First-principles data

Crystal	Symmetry	Case	Theory	Remark	Result
amorphous indium gallium zinc oxide with an atomic ratio of In:Ga:Zn = 3:2:1	-	O atom (neighbours In at 2.04 Å (which has 5 O), In at 2.07 Å (4 O), In at 2.25 Å (4 O); 3.54 Å from the defect) at an O vacancy (charge 0; the missing O was bonded to 2 In and 1 Ga; nearest metals In at 1.8 Å, In at 2.3 Å, Ga at 2.6 Å, Ga at 3.0 Å and Ga at 3.3 Å), 1 eV broadening, energy scale calibrated to ZnO's measured peak	r2SCAN with half a core hole	not checked against measurements; a learned potential made the glass; it may ionize in a larger cell	peak absorption cross section at the oxygen K edge (1st peak out of 4) 0.82 Mb; peak absorption cross section at the oxygen K edge (2nd peak out of 4) 0.93 Mb; σ_abs at the 3rd of 4 O K-edge peaks 0.44 Mb; O K-edge XAS peak cross-section (peak 4 of 4) 0.47 Mb
gaseous ScH(iPr)2	-	name: hydridodiisopropylscandium	binary-encounter-Bethe (BEB) theory on G0W0 levels//ωB97X-D3(BJ)	not checked against measurements	peak total electron-impact ionisation cross-section 23.7 Å²; electron ionization (EI) cross-section peak energy 68 eV
amorphous indium gallium zinc oxide with an atomic ratio of In:Ga:Zn = 1:3:6	-	O atom (bonded to 2 Ga and 2 Zn; 2.59 Å from the defect) at an O vacancy holding one H (charge -1; as H on metal; the missing O was bonded to 1 Ga and 3 Zn; nearest metals Zn at 1.7 Å, Ga at 1.8 Å, Zn at 2.1 Å, Zn at 2.1 Å and Ga at 3.4 Å)	LAK on r2SCAN geometries	such values missed their lab check; a learned potential made the glass; it may ionize in a larger cell; metals trap two of the electrons, and in HSE06 such forms are almost never as stable as charge +1	¹⁷O quadrupolar coupling constant C_Q -2.26 MHz
amorphous indium gallium zinc oxide with an atomic ratio of In:Ga:Zn = 10:1:1	-	In atom (with a share of the trapped electrons; neighbours O at 2.14, 2.17, 2.19 and 2.32 Å; nearest metal Ga at 2.75 Å; 1.62 Å from the defect) at an O vacancy (charge 0; the missing O was bonded to 2 In and 1 Ga; nearest metals Ga at 1.5 Å, In at 1.6 Å, In at 2.3 Å, In at 3.2 Å and In at 3.5 Å)	r²SCAN	a learned potential made the glass	gain ΔN_s in sphere-integrated s-state occupation, referenced to the same atom in the defect-free system 0.12
the gas-phase ligand exchange RuH(O)F3 + AlH3 → RuH2(O)F2 + AlH2F	-	-	CCSD(T)//ωB97X-D3(BJ)	not checked against measurements; a species has a lower, rearranged form	enthalpy of reaction at 298 K -233.5 kJ mol⁻¹
the reaction SiH4* → SiH3* + H* on Ni/Si-terminated NiSi(111) precovered with 6.9 Cl per nm²	-	1.16 nm² cell	harmonic transition-state theory on RPBE//rev-vdW-DF2	the reactant is unbound in this method, so this means little	log10 k_fwd (s⁻¹) at 200 °C 8.5; log10 k_fwd (s⁻¹) at 300 °C 9.2; log10 k_fwd (s⁻¹) at 400 °C 9.7
interstitial O in amorphous In-Zn oxide (In:Zn = 1:2)	-	mean over sites, Fermi level at the conduction band minimum, against ½O2	HSE06 (relaxed in HSE06)	a learned potential made the glass; not checked against measurements, and a related check on crystals missed	charged-state formation energy (q = -2) -0.71 eV
densified form of amorphous SiO2	-	reaction Si-O + HCl → Si-Cl + H-O of one molecule with one Si-O bond, at one 1.62 Å bond picked as typical, with the attacked Si bonded to 4 O, and the leaving O to 2 Si at an angle of 137° to the bond, before the molecule comes	r2SCAN+rVV10	the glass is a bond-switching model	Bader atomic charge Q of the attacked silicon centre 3.27 e; net atomic charge of the leaving O from Bader analysis -1.63 e
IrO2	P42/mnm	V on Ir's site	PBEsol on r2SCAN geometries	not checked against measurements	heat of solution of vanadium (references: bulk V and bulk Ir) -4.49 eV
adsorbed CH3O on the rhodium (211) surface already bearing 1.7 methylcyclopentadienyl groups per square nanometer	-	1.78 nm² cell	optB88-vdW//rev-vdW-DF2	the same calculation in rev-vdW-DF2 missed its lab check on clean surfaces; the layer has a lower arrangement that the search missed; the clean surface's cell may differ in width	change in adsorbate binding energy from the clean surface (positive = weakened, negative = strengthened) 0.07 eV
one Na atom on free-standing monolayer 1H-MoS2 with two S vacancies, one in each face and as close as they can be, at 6% biaxial tension	-	at the transition state for passing through	r2SCAN+rVV10	the highest hop lies on one face, not in the crossing	distance from the sheet's mid-plane 2.33 Å; atoms-in-molecules (AIM) charge on Na 0.88 e; Hirshfeld magnetic moment of Na 0.01 μB; total magnetisation 1 μB; shortest Na–S distance d_min 3.00 Å; shortest Na–Mo distance d_min 3.37 Å
gas-phase dissociative ionization e⁻ + Nb(NtBu)F → NbF + NtBu⁺ (rearranged) + 2 e⁻	-	-	CCSD(T)//ωB97X-D3(BJ)	not checked against measurements; some of this molecule's thresholds have a large triples correction	thermodynamic energy threshold E_thr at 0 K 11.80 eV
gas-phase dissociation Se(NMe2)(OH)⁺ → Se(OH) + NMe2⁺ (rearranged)	-	-	ωB97M-V//ωB97X-D3(BJ)	not checked against measurements	dissociation energy (T = 0 K) 0.21 eV
GeH2(OH)-GeH3 as a germanium cluster model, Ge-Ge bond oxidized by H2O2(aq) with F⁻(aq)	-	3 further explicit waters, etchant at 1 mol/L, its parts already together, one-step oxidation	PBE0-D3(BJ)/SMD//B3LYP-D4	this method missed its lab check	free energy of the pre-reaction complex with respect to the isolated reactants at 25 °C 7.2 kJ mol⁻¹; Gibbs energy barrier ΔG‡ from separated reactants, Ge-Ge and O-O rupture with 2 Ge-O bonds formed and H transfer, 25 °C 116.7 kJ mol⁻¹; Gibbs energy ΔG of the post-reactive complex relative to the reactants at infinite separation (25 °C) -339.8 kJ mol⁻¹
stibnite (Sb2S3)	-	Au at an interstitial site (Au_i)	r2SCAN+rVV10 with HSE06 band edges	a lower state may be missing; such peaks were too low in GaN	vertical emission energy for radiative hole capture by the -1 state 0.60 eV
single adatom of Cu on the Ta(110) substrate capped with one pseudomorphic Ru layer	-	-	r2SCAN+rVV10	not checked against measurements; the slab's magnetism may be an artefact; the clean slab's structure differs between functionals; the added element's arrangement is assumed	exchange diffusion barrier with a surface atom 0.586 eV